DFT results

Within rev-vdW-DF2, Mo(321) with adsorbed C$_2$H$_4$ (remark: this method missed its lab check) is found to have an E$_{ads}$ (negative if bound) of -1.82 eV and a formation energy (reference species: CH$_4$(g), H$_2$(g)) of 0.54 eV. Within PBE0-D3(BJ), the gas-phase reaction Al(CF3)Cl2 → Al(CF3)Cl + Cl (remark: not checked against measurements) is found to have a bond dissociation enthalpy at 298 K of 472.0 kJ mol⁻¹ and a molar reaction entropy Δ_rS_m at 298 K and 1 bar of 132 J/(mol K). thermal Ni$_2$Si ALD with the precursor NiCl$_2$ followed by the co-reactant Si$_2$H$_6$ on nickel-terminated δ-phase Ni$_2$Si(100) (lattice constants b < a < c) (doses: 10 Pa for 2 s then 100 Pa for 10 s, with 5 s purges) was studied in a mean-field microkinetic model on RPBE//rev-vdW-DF2 (worse than guessing on published processes) (remark: this model missed its lab check; growth from the precursor alone may be false; some by-products' volatility is assumed; saturation is unsure, as dense layers rebuild the surface; self-limited growth, off the film's composition; the amount may depend on the film's assumed reach), where its net growth per cycle (GPC) of Ni at 100 °C equals 22 atoms/nm², its net growth per cycle (GPC) of Si at 100 °C equals 44 atoms/nm², its net growth per cycle (GPC) of Ni at 200 °C equals 25 atoms/nm², its net growth per cycle (GPC) of Si at 200 °C equals 50 atoms/nm², its net growth per cycle (GPC) of Ni at 300 °C equals 29 atoms/nm² and its net growth per cycle (GPC) of Si at 300 °C equals 58 atoms/nm². Within ωB97M-V/SMD//B3LYP-D4, the intermediate that forms as HF cleaves the Sn–O bond of an aqueous Sn(OH)$_3$-OSn(OH)$_3$ cluster representing SnO$_2$ (4 further explicit waters, etchant at 1 mol/L, a path on which the metal first binds the new group; at this point: with the bond whole and a new group other than water on the metal) is found to have a Wiberg bond index of the Sn–O bond to the leaving group of 0.40, an intrinsic atomic orbital (IAO) charge on the Sn center of 1.99 e, a leaving-oxygen IAO charge of -0.85 e and a Sn–F Wiberg index for the newly created bond of 0.46. Within RPBE//rev-vdW-DF2, Al(CH3)2Cp adsorbed on Al-terminated Al3Ta(110) (remark: the same calculation in rev-vdW-DF2 missed its lab check; some starts fell apart, so it may be short-lived) is found to have a formation energy (against Al(CH3)2Cp(g)) of -0.17 eV and an E$_f$ [reference phases: Al(s), CH$_4$(g), H$_2$(g)] of 7.64 eV. An In atom (bonded to 6 O; 2.89 Å from the defect) at an O vacancy holding two H (charge +2; as one H on metal and a hydroxyl; the missing O was bonded to 1 In, 1 Ga and 2 Zn; nearest metals In at 2.0 Å, Zn at 2.2 Å, Zn at 2.4 Å, Ga at 2.6 Å and Zn at 3.5 Å) in In-Ga-Zn oxide (amorphous, 1:1:2 metal atomic ratio) was studied in r2SCAN (remark: such values missed their lab check, which had only other elements; a learned potential made the glass; includes a lasting rearrangement of the glass), where its ¹¹⁵In quadrupolar coupling constant C_Q equals 224 MHz and its electric field gradient asymmetry parameter equals 0.73. Within B2GP-PLYP-D3(BJ)//ωB97X-D3(BJ), gaseous Rh(NH3) (name: amminerhodium) (remark: not checked against measurements; spin-contaminated; more diffuse functions might bind the anion more; the ion is at best metastable) is found to have an anion vertical electron detachment energy (VEDE) of 0.02 eV. Within RPBE//rev-vdW-DF2, Ti(NH)F$_2$(a) → Ti(NH)F(a) + F(a) on TiN(100)-N/Ti (remark: this method puts whole depositions too far uphill) is found to have a Δ$_r$E for separately adsorbed species of 0.94 eV. an isolated pair of neutral Ag and Au atoms (lowest electronic state found, relative to the separate atoms) was studied in scalar-relativistic LDA (remark: not checked against measurements), where its interaction energy ΔE$_{int}$ at 0.9 Å equals 460.1 eV, its interaction energy ΔE$_{int}$ at 1 Å equals 291.1 eV, its interaction energy ΔE$_{int}$ at 1.1 Å equals 187.2 eV, its interaction energy ΔE$_{int}$ at 1.2 Å equals 121.1 eV, its interaction energy ΔE$_{int}$ at 1.3 Å equals 77.66 eV and its interaction energy ΔE$_{int}$ at 1.4 Å equals 49.53 eV. Within a collision-limit estimate on r²SCAN-D4//PBE0-D3(BJ) with Lindemann falloff, the gas-phase reaction Hf(N(CH3)2)3Cp → Hf(N(CH3)2)3 + Cp (remark: not checked against measurements) is found to have an upper-limit log10 k (k in s⁻¹) at 300 °C with 100 Pa of N$_2$ as bath gas of -15.3. the gas-phase ion-pair formation e⁻ + SiCl2(OH) → SiCl2⁺ + OH⁻ + e⁻ was studied in ωB97M-V//ωB97X-D3(BJ) (remark: not checked against measurements), where its thermodynamic threshold (T = 0 K) equals 11.31 eV. Pca2₁ HfO$_2$ with 6.25% Sc on cation sites, compensated by vacancies on 1.56% of O sites ((111) film, +1% biaxial strain, Hf$_{30}$Sc$_2$O$_{63}$ SQS cell, single domain, axis 1 = long axis, axis 3 ∥ P (fluorite reference)) was studied in r²SCAN+rVV10, where its clamped-ion term e33^(0) equals 0.58 C/m², its internal-strain term of e33 equals -1.72 C/m² and its elastic stiffness coefficient C33, clamped-ion contribution equals 439 GPa. the homogeneous gas-phase protolytic reaction between TaF$_5$ and H$_2$O$_2$ producing Ta(OOH)F$_4$ and HF was studied in CCSD(T)//ωB97X-D3(BJ) (remark: the same calculation in ωB97M-V missed its lab check on transition metals' reaction enthalpies), where its ΔH$_{rxn}$ at 298 K equals 6.8 kJ mol⁻¹. the gas-phase reaction InMe3 + HF → InMe2F + CH4 was studied in ωB97M-V//PBE0-D3(BJ) (remark: not checked against measurements), where its enthalpy of reaction at 298 K equals -115.6 kJ mol⁻¹, its Gibbs free energy of reaction at 298 K and 1 bar equals -115 kJ mol⁻¹, its Gibbs free energy of reaction at 500 K and 1 bar equals -115 kJ mol⁻¹ and its Gibbs free energy of reaction at 700 K and 1 bar equals -114 kJ mol⁻¹. A silicon-on-nitrogen antisite defect (SiN) in beta-Si$_3$N$_4$ (space group P6$_3$/m) (energetically preferred configuration in each charge state) was studied in DD-r²SCAN (remark: not checked against measurements), where its ΔV$_{rel}$ (q = +1, E$_F$ = E$_V$) equals 15.3 Å³, its relaxation volume for q = +1, E$_F$ at the CBM equals 17.6 Å³, its dE_f/dε_∥ ((001) biaxial strain, tension positive, charge state +1, E$_F$ = E$_{VBM}$) equals -695 meV/% and its ∂E$_{form}$/∂ε for [100] uniaxial loading with free lateral relaxation, tensile strain positive, charge +1, Fermi energy at the VBM equals -200 meV/%. Within HSE06 ΔSCF on r²SCAN+rVV10 geometries, a surface F atom (bonded to 2 Al; 2.4 Å below the adsorbate-free surface's top heavy atom) beside intact adsorbed BCl3 on a-Al$_2$O$_3$ with F coverage of 7.2 nm⁻² (0.90 nm⁻² coverage) (remark: its lab check passed, but had no case like this; one small patch, and a learned potential made the glass; the surface is metastable, as it has a lower form; partly dissociated, with a bond stretched by over 18%; at best metastable, as a reacted form is lower; a bond of the surface opens) is found to have a F 1s core-electron binding energy (CEBE) from the adsorbate-free substrate's vacuum level on a scale anchored to one measured line of 692.99 eV. the cleavage of the Si–O bond by aqueous OH⁻ in the Si(OH)$_2$F-OSiH$_3$ cluster model of SiO$_2$ (1 M etchant, 2 more waters treated explicitly, associative channel) was studied in DLPNO-CCSD(T)/CBS//B3LYP-D4 plus ωB97M-V/SMD solvation (remark: this method missed its lab check), where its ΔG‡(25 °C, largest rise from reactants or any earlier minimum) equals 61.7 kJ mol⁻¹ and its common logarithm of the transition-state theory (TST) rate per bond per second in 1 molar etchant at 25 °C equals 2.0. Within transition-state theory on HSE06-D3(BJ)//r²SCAN+rVV10, the reaction O-H* + Ru(PhEt)(Et-chd) → O-Ru(PhEt)(Et-chd·H)* (Ru(PhEt)(Et-chd) = (1-ethyl-1,4-cyclohexadiene)(ethylbenzene)ruthenium) on a-HfO$_2$ with a surface OH coverage of 6.7 per nm² (10 Pa gas pressure, 1.19 nm² cell) (remark: r2SCAN+rVV10 missed its lab check on sticking probabilities; a lower path may exist; a structure isn't fully relaxed; crowded by its periodic images; one patch of a glass that a learned potential made) is found to have an Arrhenius E$_a$ of the reaction from the adsorbed state at 250 °C of 1.55 eV, a lg(k/s⁻¹) for the reaction starting from the adsorbed state, 250 °C of -2.7, a log10 of the reverse rate constant in s⁻¹ at 250 °C of 6.1 and a log10 of the site-normalised forward rate (s⁻¹) at 250 °C, reverse step neglected of -3.0. The reaction Ti(NMe2)4 → Ti(NMe2)3* + NMe2* (dissociative adsorption) on bare Ru(0001) (1.01 nm² cell) was studied in r²SCAN+rVV10 (remark: this method missed its lab check on barriers), where its E$_a$ from the adsorbed state equals 0.77 eV, its transition-state energy relative to the separated reactants equals -2.97 eV, its backward reaction barrier equals 0.17 eV and its overall reaction barrier, maximum energy rise from any state to a subsequent state equals 0.77 eV. Within LAK on r²SCAN geometries, a Zn atom (bonded to 4 O at 1.89 to 1.99 Å) in InGaZnO$_4$ (amorphous) (undefected host, quenched structure no. 4) (remark: such values missed their lab check; a learned potential made the glass) is found to have a ⁶⁷Zn quadrupolar coupling constant C_Q of 22.7 MHz. Within r²SCAN+rVV10//rev-vdW-DF2, the elementary step CH$_2$CHCHC* + * → CHCHCHC* + H* on NbSi$_2$(10$\bar{1}$2) with Si termination (remark: not checked against measurements) is found to have a Δ$_r$E for separately adsorbed species of -0.55 eV. Within r²SCAN molecular dynamics, the recoil ejection of F from the surface of clean W(110) surface after addition of 1.2 F/nm² (5.294 eV F recoil perpendicular to and away from the surface, outermost site, 2 F–W surface bonds, cell area 0.85 nm², 0 K, one run) (remark: the fragment may still share charge with the slab where its flight was stopped) is found to have a normal kinetic energy of the F atom at 7.59 fs of 4.30 eV, a normal kinetic energy of the F atom at 16.44 fs of 2.90 eV, a normal kinetic energy of the F atom at 25.37 fs of 2.01 eV, a normal kinetic energy of the F atom at 38.54 fs of 1.28 eV and a normal kinetic energy of the F atom at 54.14 fs of 1.04 eV. the reaction Ir(Me-amd)(CO)2(g) + 1/2 [AlI3]2(g) → IrAl(s) + CH3NC(CH3)NCH2(g) + 2 CO(g) + 1/2 H2(g) + 3/2 I2(g) (Me-amd: N,N'-dimethylacetamidinate) was studied in CCSD(T) with measured sublimation enthalpies and rev-vdW-DF2's formation energy of the solid, where its reaction enthalpy at 298 K equals 3.84 eV. Within HSE06 on r²SCAN geometries, a Zn atom (neighbours O at 1.99, 2.00, 2.02, 2.26 and 2.35 Å; nearest metal Ga at 2.87 Å; 4.2 Å from the defect) at an O vacancy (charge +1; the missing O was bonded to 1 Ga and 2 Zn; nearest metals Ga at 1.5 Å, Zn at 2.1 Å, Zn at 2.2 Å, Ga at 2.9 Å and Ga at 3.2 Å) in amorphous Ga-Zn oxide (Ga:Zn = 1:1) (remark: a learned potential made the glass; this form is never the stable one in HSE06) is found to have a s-orbital spin population in the atom's PAW sphere of 0.002 electrons, a n$_p$↑ − n$_p$↓ within the atomic PAW sphere of 0.001 electrons and a spin-up minus spin-down d occupation in the atom's PAW sphere of 0.001 electrons.